Relaxed structures from a DFT study of these cases:
- a layer of atomic F on the Si-terminated tetragonal MoSi2(112) surface; 9.7 F atoms/nm²
- subsurface interstitial F under the Si-terminated tetragonal MoSi2(112) surface
- inward diffusion of F at the Si-terminated tetragonal MoSi2(112) surface
- outward diffusion of F at the Si-terminated tetragonal MoSi2(112) surface
- the transition state for diffusion of F into the Si-terminated tetragonal MoSi2(112) surface

They can include metastable forms, forms that only their symmetry keeps from distorting, and reference structures, such as a clean host or a free molecule. Many lattices were held, and may come from another functional. Learned potentials proposed many of the starting structures, and made any amorphous part.

A slab (8 F, 20 Mo and 48 Si atoms), relaxed in rev-vdW-DF2 with the first 20 atoms held:
76
Lattice="9.0932 0 0 -4.5466 9.0856 0 0 0 24" pbc="T T F"
Si 2.273 3.452 5.5
Si 6.82 3.452 5.5
Si -2.273 7.995 5.5
Si 2.273 7.995 5.5
Si 0 2.289 6.172
Si 4.546 2.289 6.172
Si 0 6.832 6.172
Si 4.546 6.832 6.172
Mo 2.273 1.168 6.82
Mo 6.82 1.168 6.82
Mo -2.273 5.711 6.82
Mo 2.273 5.711 6.82
Si 0 0.047 7.468
Si 4.546 0.047 7.468
Si 0 4.59 7.468
Si 4.546 4.59 7.468
Si 2.273 3.426 8.141
Si 6.82 3.426 8.141
Si -2.273 7.969 8.141
Si 2.273 7.969 8.141
Mo 0 2.294 8.789
Mo 4.546 2.295 8.784
Mo 0.001 6.838 8.789
Mo 4.547 6.837 8.781
Si 2.273 1.161 9.399
Si 6.821 1.161 9.402
Si -2.275 5.7 9.399
Si 2.274 5.7 9.401
Si 0 0.005 10.093
Si 4.55 0.005 10.082
Si 0 4.547 10.085
Si 4.546 4.558 10.117
Mo -2.269 7.975 10.749
Mo 2.262 3.419 10.759
Mo 6.83 3.417 10.756
Mo 2.272 7.967 10.755
Si -0.002 2.313 11.432
Si 4.547 2.301 11.399
Si -0.004 6.847 11.426
Si 4.547 6.839 11.401
Si 2.272 1.137 12.044
Si 6.829 1.134 12.056
Si -2.278 5.677 12.054
Si 2.275 5.683 12.071
Mo 4.552 4.581 12.644
Mo 0.001 0 12.735
Mo 4.555 0.024 12.702
Mo -0.014 4.577 12.696
Si 6.75 3.449 13.442
Si 2.317 3.458 13.416
Si 2.262 7.933 13.409
Si -2.268 7.976 13.378
Si 4.545 2.257 13.983
Si 4.558 6.748 14.039
Si -0.017 2.237 14.06
Si 0.019 6.813 14.084
Mo 6.83 1.11 14.6
Mo 2.288 1.156 14.587
Mo 2.273 5.635 14.641
Mo -2.236 5.686 14.641
Si 4.441 0.024 15.237
Si 0.02 4.5 15.177
Si 4.455 9.034 15.284
F 3.665 4.544 16.112
Si -2.027 4.08 16.415
Si 4.798 5.889 16.402
Si 1.864 8.582 16.385
Si -2.559 8.705 16.421
F 2.084 2.496 16.521
F 6.67 2.464 16.55
F 2.093 6.931 16.606
F -2.034 7.117 16.595
Si 1.339 3.939 17.056
F 1.882 9.013 17.94
F 1.957 0.033 17.978
F -1.846 4.404 17.991

A slab (8 F, 20 Mo and 48 Si atoms), relaxed in rev-vdW-DF2 with the first 20 atoms held:
76
Lattice="9.0932 0 0 -4.5466 9.0856 0 0 0 24" pbc="T T F"
Si 2.273 3.452 5.5
Si 6.82 3.452 5.5
Si -2.273 7.995 5.5
Si 2.273 7.995 5.5
Si 0 2.289 6.172
Si 4.546 2.289 6.172
Si 0 6.832 6.172
Si 4.546 6.832 6.172
Mo 2.273 1.168 6.82
Mo 6.82 1.168 6.82
Mo -2.273 5.711 6.82
Mo 2.273 5.711 6.82
Si 0 0.047 7.468
Si 4.546 0.047 7.468
Si 0 4.59 7.468
Si 4.546 4.59 7.468
Si 2.273 3.426 8.141
Si 6.82 3.426 8.141
Si -2.273 7.969 8.141
Si 2.273 7.969 8.141
Mo 0.002 2.296 8.773
Mo 4.546 2.296 8.778
Mo 0.001 6.836 8.777
Mo 4.547 6.837 8.777
Si 2.273 1.162 9.408
Si 6.82 1.16 9.398
Si -2.274 5.705 9.406
Si 2.274 5.701 9.405
Si 0.001 0.01 10.088
Si 4.548 0.009 10.091
Si 0.001 4.55 10.095
Si 4.548 4.552 10.1
Mo 6.815 3.423 10.737
Mo -2.269 7.964 10.742
Mo 2.27 7.959 10.735
Mo 2.277 3.421 10.752
Si 0.003 2.316 11.438
Si 4.541 2.319 11.447
Si -0.001 6.853 11.439
Si 4.548 6.858 11.451
Si 6.823 1.133 12.033
Si 2.274 1.127 12.073
Si -2.27 5.676 12.058
Si 2.276 5.673 12.054
Mo -0.005 0.046 12.648
Mo 4.556 0.035 12.682
Mo -0.004 4.572 12.686
Mo 4.558 4.578 12.708
Si 2.26 3.4 13.433
Si 6.815 3.422 13.392
Si 2.277 7.944 13.387
Si -2.289 7.956 13.403
Si 4.546 2.235 14.128
Si -0.001 2.262 14.14
Si 0.008 6.789 14.124
Si 4.54 6.813 14.183
Mo 6.839 1.114 14.563
Mo 2.268 5.635 14.577
Mo -2.254 5.664 14.604
Mo 2.26 1.056 14.659
Si -0.058 9.021 15.206
Si 4.509 9.035 15.173
Si 4.412 4.428 15.271
Si 0.023 4.465 15.264
Si 2.015 8.545 16.341
Si 6.582 4.024 16.366
F 2.228 2.387 16.51
F 6.823 2.38 16.519
F 2.274 6.916 16.571
F -2.249 6.983 16.55
Si 2.096 4.113 16.748
Si -2.367 8.651 16.762
F -3.661 8.722 17.761
F 6.58 4.413 17.927
F -1.215 8.914 17.88
F 2.023 9.008 17.879

A slab (8 F, 20 Mo and 48 Si atoms), relaxed in rev-vdW-DF2 with the first 20 atoms held:
76
Lattice="9.0932 0 0 -4.5466 9.0856 0 0 0 24" pbc="T T F"
Si 2.273 3.452 5.5
Si 6.82 3.452 5.5
Si -2.273 7.995 5.5
Si 2.273 7.995 5.5
Si 0 2.289 6.172
Si 4.546 2.289 6.172
Si 0 6.832 6.172
Si 4.546 6.832 6.172
Mo 2.273 1.168 6.82
Mo 6.82 1.168 6.82
Mo -2.273 5.711 6.82
Mo 2.273 5.711 6.82
Si 0 0.047 7.468
Si 4.546 0.047 7.468
Si 0 4.59 7.468
Si 4.546 4.59 7.468
Si 2.273 3.426 8.141
Si 6.82 3.426 8.141
Si -2.273 7.969 8.141
Si 2.273 7.969 8.141
Mo 0.001 2.297 8.805
Mo 4.545 2.295 8.761
Mo 0.002 6.831 8.79
Mo 4.545 6.838 8.788
Si 2.268 1.157 9.412
Si 6.826 1.156 9.411
Si -2.271 5.707 9.405
Si 2.271 5.707 9.407
Si 0 0.001 10.1
Si 0.001 4.548 10.094
Si 4.549 4.559 10.103
Si 0 9.056 10.071
Mo 2.28 3.421 10.775
Mo 6.814 3.42 10.764
Mo -2.276 7.972 10.754
Mo 2.275 7.971 10.759
Si 4.547 2.225 11.253
Si 0 2.287 11.438
Si -0.004 6.853 11.447
Si 4.546 6.856 11.43
Si 2.314 1.145 12.115
Si 6.782 1.141 12.114
Si -2.294 5.675 12.062
Si 2.299 5.683 12.061
Mo 0.008 0.029 12.728
Mo -0.008 4.557 12.705
Mo 4.555 4.633 12.682
Mo -0.004 9.023 12.699
Si 2.164 3.431 13.446
Si 6.926 3.419 13.433
Si -2.289 7.956 13.415
Si 2.26 7.955 13.429
F 4.545 2.636 13.465
Si -0.001 2.209 14.102
Si -0.001 6.762 14.058
Si 4.545 6.821 14.057
Mo -2.295 5.638 14.65
Mo 2.293 5.648 14.617
Mo 2.265 1.11 14.703
Mo 6.853 1.106 14.692
Si 4.545 2.24 15.18
Si 0.109 4.524 15.241
Si -0.167 8.924 15.233
Si 4.414 9.001 15.28
Si 4.515 4.665 15.354
Si -2.7 8.56 16.441
Si 1.819 8.562 16.446
Si -1.887 4.089 16.483
F 2.042 2.462 16.591
F -2.33 6.937 16.592
F 2.249 6.957 16.625
F 7.075 2.446 16.708
Si 1.98 4.186 16.831
F -1.861 4.551 18.025
F -2.728 8.943 18.006
F 1.751 8.964 18.008

A slab (8 F, 20 Mo and 48 Si atoms), relaxed in rev-vdW-DF2 with the first 20 atoms held:
76
Lattice="9.0932 0 0 -4.5466 9.0856 0 0 0 24" pbc="T T F"
Si 2.273 3.452 5.5
Si 6.82 3.452 5.5
Si -2.273 7.995 5.5
Si 2.273 7.995 5.5
Si 0 2.289 6.172
Si 4.546 2.289 6.172
Si 0 6.832 6.172
Si 4.546 6.832 6.172
Mo 2.273 1.168 6.82
Mo 6.82 1.168 6.82
Mo -2.273 5.711 6.82
Mo 2.273 5.711 6.82
Si 0 0.047 7.468
Si 4.546 0.047 7.468
Si 0 4.59 7.468
Si 4.546 4.59 7.468
Si 2.273 3.426 8.141
Si 6.82 3.426 8.141
Si -2.273 7.969 8.141
Si 2.273 7.969 8.141
Mo 0.001 2.294 8.788
Mo 4.546 2.297 8.787
Mo 0.001 6.839 8.786
Mo 4.547 6.837 8.791
Si 2.272 1.161 9.398
Si 6.82 1.16 9.396
Si -2.274 5.702 9.401
Si 2.273 5.702 9.401
Si 0 0.005 10.089
Si 4.547 0.005 10.086
Si 0 4.55 10.087
Si 4.548 4.553 10.108
Mo 6.822 3.423 10.749
Mo 2.273 3.428 10.756
Mo -2.274 7.97 10.75
Mo 2.272 7.967 10.752
Si 0.002 2.321 11.427
Si 4.545 2.309 11.412
Si -0.003 6.85 11.428
Si 4.545 6.85 11.433
Si 2.273 1.142 12.045
Si 6.825 1.132 12.039
Si -2.281 5.674 12.056
Si 2.283 5.677 12.058
Mo 0.006 0.036 12.709
Mo 4.55 0.029 12.701
Mo -0.011 4.585 12.699
Mo 4.554 4.558 12.731
Si 2.275 3.448 13.435
Si 6.817 3.431 13.413
Si -2.269 7.973 13.388
Si 2.252 7.957 13.401
Si 4.555 2.223 13.992
Si 0 2.256 14.062
Si -0.006 6.823 14.11
Si 4.539 6.869 14.085
Mo 2.291 1.144 14.587
Mo 6.83 1.125 14.58
Mo -2.299 5.663 14.621
Mo 2.284 5.655 14.611
Si 0.083 4.517 15.221
Si 4.514 4.74 15.324
Si -0.102 9.076 15.252
Si 4.45 9.08 15.27
F 2.219 2.467 16.44
Si -1.954 4.052 16.395
Si -2.601 8.627 16.389
Si 1.921 8.598 16.374
F 6.943 2.407 16.539
F -2.31 6.99 16.556
F 2.245 6.979 16.598
F 4.636 3.687 16.656
Si 1.954 4.158 16.767
F -1.912 4.461 17.947
F -2.583 9.038 17.944
F 1.92 9.056 17.919
